First-principles data

At the G0W0@HSE06 with spin-orbit coupling level, Sb1 Se1 [P-3m1] shows an E_inv (G0W0, negative for inverted bands) of -0.14 eV, a G0W0 class margin of 0.14 eV and a persistent inversion energy in the single-shot GW approximation of -0.14 eV.
According to G0W0@HSE06 with spin-orbit coupling, antiperovskite Ca₃SnO [Pm-3m] has an E_inv (G0W0, negative for inverted bands) of 0.54 eV, a G0W0 class margin of 0.54 eV and a persistent inversion energy in the single-shot GW approximation of 0.54 eV.
At the G0W0@HSE06 with spin-orbit coupling level, MgHg4Se5 [I-4m2] shows an E_inv (G0W0, negative for inverted bands) of 0.52 eV, a G0W0 class margin of 0.52 eV and a persistent inversion energy in the single-shot GW approximation of 0.52 eV.
According to G0W0@HSE06 with spin-orbit coupling, Ga1 Ge2 Sb1 [I-42d] has an E_inv (G0W0, negative for inverted bands) of 0.32 eV, a G0W0 class margin of 0.32 eV and a persistent inversion energy in the single-shot GW approximation of 0.32 eV.
At the G0W0@HSE06 with spin-orbit coupling level, Ca1 Pb3 Se4 [Pm-3m] shows an E_inv (G0W0, negative for inverted bands) of 0.42 eV, a G0W0 class margin of 0.42 eV and a persistent inversion energy in the single-shot GW approximation of 0.42 eV.
At the G0W0@HSE06 with spin-orbit coupling level, Sb4 Se4 Sn1 [P-3m1] (start: HSE06) shows an E_inv (G0W0, negative for inverted bands) of -0.91 eV.
At the G0W0@HSE06 with spin-orbit coupling level, Ca2 N2 Sn1 [Cmce] shows an E_inv (G0W0, negative for inverted bands) of 0.24 eV, a G0W0 class margin of 0.24 eV and a persistent inversion energy in the single-shot GW approximation of 0.24 eV.
According to G0W0@HSE06 with spin-orbit coupling, Bi2 Po1 Te2 [R-3m] has an E_inv (G0W0, negative for inverted bands) of -0.40 eV, a G0W0 class margin of 0.05 eV and a persistent inversion energy in the single-shot GW approximation of -0.05 eV.
At the G0W0@HSE06 with spin-orbit coupling level, Ge1 Sr2 Zn1 [P2₁/m] shows an E_inv (G0W0, negative for inverted bands) of 0.85 eV and a G0W0 class margin of 0.85 eV.
According to G0W0@HSE06 with spin-orbit coupling, NaCdBi [F-43m] has an E_inv (G0W0, negative for inverted bands) of -1.91 eV, a G0W0 class margin of 1.91 eV and a persistent inversion energy in the single-shot GW approximation of 0.00 eV.
At the G0W0@HSE06 with spin-orbit coupling level, As4 Ge1 Hg2 Sn1 [I-4] shows an E_inv (G0W0, negative for inverted bands) of -0.68 eV, a G0W0 class margin of 0.19 eV and a persistent inversion energy in the single-shot GW approximation of -0.19 eV.
At the G0W0@HSE06 with spin-orbit coupling level, Ge1 In1 Se1 [R-3m] shows an E_inv (G0W0, negative for inverted bands) of 1.00 eV, a G0W0 class margin of 1.00 eV and a persistent inversion energy in the single-shot GW approximation of 1.00 eV.
According to G0W0@HSE06 with spin-orbit coupling, As4 Be1 Cd1 Sn2 [I-42m] has an E_inv (G0W0, negative for inverted bands) of 0.80 eV, a G0W0 class margin of 0.80 eV and a persistent inversion energy in the single-shot GW approximation of 0.80 eV.
According to G0W0@HSE06 with spin-orbit coupling, thallium bismuth ditelluride [R-3m] has an E_inv (G0W0, negative for inverted bands) of -0.09 eV, a G0W0 class margin of 0.09 eV and a persistent inversion energy in the single-shot GW approximation of -0.09 eV.
According to G0W0@HSE06 with spin-orbit coupling, Hg3 Te4 Zn1 [I-42m] has an E_inv (G0W0, negative for inverted bands) of 0.34 eV, a G0W0 class margin of 0.34 eV and a persistent inversion energy in the single-shot GW approximation of 0.34 eV.
According to G0W0@HSE06 with spin-orbit coupling, SrAuSb [P-6m2] has an E_inv (G0W0, negative for inverted bands) of 0.08 eV and a persistent inversion energy in the single-shot GW approximation of 0.08 eV.
At the G0W0@HSE06 with spin-orbit coupling level, Ba1 Sb2 Sn2 [P6₃/mmc] shows an E_inv (G0W0, negative for inverted bands) of -0.01 eV and a G0W0 class margin of 0.01 eV.
According to G0W0@HSE06 with spin-orbit coupling, Ag2 Ge1 Mg1 Te4 [I-42m] has an E_inv (G0W0, negative for inverted bands) of 1.01 eV and a G0W0 class margin of 1.01 eV.
At the G0W0@HSE06 with spin-orbit coupling level, Cl1 Te2 Tl5 [I4/mcm] shows an E_inv (G0W0, negative for inverted bands) of 0.79 eV, a G0W0 class margin of 0.79 eV and a persistent inversion energy in the single-shot GW approximation of 0.79 eV.
At the G0W0@HSE06 with spin-orbit coupling level, As4 Cd1 In2 Si1 [I-42m] shows an E_inv (G0W0, negative for inverted bands) of 1.08 eV and a G0W0 class margin of 1.08 eV.
According to G0W0@HSE06 with spin-orbit coupling, SrCaAu2As2 [P-3m1] has an E_inv (G0W0, negative for inverted bands) of -0.93 eV, a G0W0 class margin of 0.08 eV and a persistent inversion energy in the single-shot GW approximation of -0.08 eV.
According to G0W0@HSE06 with spin-orbit coupling, Li1 Lu1 Pt1 Sn1 [F-43m] has an E_inv (G0W0, negative for inverted bands) of 2.17 eV and a G0W0 class margin of 2.17 eV.
At the G0W0@HSE06 with spin-orbit coupling level, Bi2Te [P-3m1] shows an E_inv (G0W0, negative for inverted bands) of -0.79 eV, a G0W0 class margin of 0.02 eV and a persistent inversion energy in the single-shot GW approximation of -0.02 eV.
At the G0W0@HSE06 with spin-orbit coupling level, chalcopyrite CdGeAs2 [I-42d] shows an E_inv (G0W0, negative for inverted bands) of 0.56 eV, a G0W0 class margin of 0.56 eV and a persistent inversion energy in the single-shot GW approximation of 0.56 eV.
According to G0W0@HSE06 with spin-orbit coupling, Hg2SnSiAs4 [I-4] has an E_inv (G0W0, negative for inverted bands) of -0.17 eV, a G0W0 class margin of 0.12 eV and a persistent inversion energy in the single-shot GW approximation of -0.12 eV.
According to G0W0@HSE06 with spin-orbit coupling, Ga4 Sb2 Se1 Sn1 [I-42m] has an E_inv (G0W0, negative for inverted bands) of 0.65 eV, a G0W0 class margin of 0.65 eV and a persistent inversion energy in the single-shot GW approximation of 0.65 eV.
At the G0W0@HSE06 with spin-orbit coupling level, ZnSnSb2 [P-42c] shows an E_inv (G0W0, negative for inverted bands) of 0.15 eV and a G0W0 class margin of 0.15 eV.
According to G0W0@HSE06 with spin-orbit coupling, CuAu-ordered InGaSb₂ has an E_inv (G0W0, negative for inverted bands) of 0.30 eV, a G0W0 class margin of 0.30 eV and a persistent inversion energy in the single-shot GW approximation of 0.30 eV.
At the G0W0@HSE06 with spin-orbit coupling level, CaIn2As2 [R-3m] shows an E_inv (G0W0, negative for inverted bands) of 0.69 eV, a G0W0 class margin of 0.69 eV and a persistent inversion energy in the single-shot GW approximation of 0.69 eV.
At the G0W0@HSE06 with spin-orbit coupling level, Ge1 Sb4 Se4 [P-3m1] shows an E_inv (G0W0, negative for inverted bands) of -0.67 eV and a G0W0 class margin of 0.66 eV.